Simulation summary

At the mBEEF level, SO2 (space group P1) (at 2 GPa) shows a calculated direct band gap of 3.426 eV.